First-principles data

When Ce$_3$Pd$_6$Sb$_5$ [Pmmn, no. 59] is calculated with DFT-r2SCAN, the sizes of spin moments (with spin-orbit coupling, Ce) is 0.96 μB.

We ran r2SCAN + spin-orbit coupling on YMoN$_3$ [P2$_1$/m, no. 11] and found that its valence spin splitting is 0.00 meV, its valence spin splitting coefficient α is 0.00 eV Å, its conduction spin splitting is 0.00 meV and its conduction spin splitting coefficient α is 0.00 eV Å.

We ran DFT-r2SCAN on V$_5$W$_4$Ru [P4/mmm, no. 123] and found that its electrons per atom (filled shells, V 3d) is 3.9, its band centre from the Fermi level (filled shells, V 3d) is -1.92 eV, its electrons per atom (filled shells, W 5d) is 5.0, its band centre from the Fermi level (filled shells, W 5d) is -2.35 eV, its electrons per atom (filled shells, Ru 4d) is 7.3 and its band centre from the Fermi level (filled shells, Ru 4d) is -3.28 eV.

We ran DFT-r2SCAN on Sc$_4$W$_2$Zn$_3$C$_3$ [C2/c, no. 15] and found that its states at Fermi level with spin-orbit coupling is 0.45 per eV per atom and its cohesive energy with spin-orbit coupling is 5.32 eV/atom.

We ran DFT-r2SCAN on Mg$_6$PdSn [P4/mmm, no. 123] and found that its bulk modulus is 56 GPa.

When Hf4IrGa3 [Pmm2] is calculated with DFT-r2SCAN, the electrons per atom (filled shells, Ga 4p) is 2.5 and the band centre from the Fermi level (filled shells, Ga 4p) is -2.85 eV.

When Sr6NiRu2O12 [C2/m] is calculated with r2SCAN+U, the electrons per atom (filled shells, Ni 3d) is 8.2, the band centre from the valence band top (filled shells, Ni 3d) is -2.87 eV, the electrons per atom (filled shells, Ru 4d) is 5.6, the band centre from the valence band top (filled shells, Ru 4d) is -4.42 eV, the electrons per atom (filled shells, O 2p) is 5.1 and the band centre from the valence band top (filled shells, O 2p) is -2.56 eV.

When V$_5$Mo [P$\bar{3}$m1, no. 164] is calculated with DFT-r2SCAN, the plasma frequency is 4.28 eV, the rms Fermi velocity is 2.94 ×10⁵ m/s, the resistivity times mean free path is 8.56 ×10⁻¹⁶ Ω m², the lowest plasma frequency is 4.09 eV, the highest plasma frequency is 4.64 eV and the resistivity times mean free path along best axis is 7.67 ×10⁻¹⁶ Ω m².